{"compound": "Al4OsLa", "space_group": "#51", "system": "+2.4% biaxial strain in the (010) plane, other dimensions held", "method": "HSE06", "theoretical bandgap energy [eV]": 0.00}